First-principles data

evGW0@PBEsol predicts that BeHgMg2S4 (No. 160) has a theoretical smallest direct gap of 2.352 eV.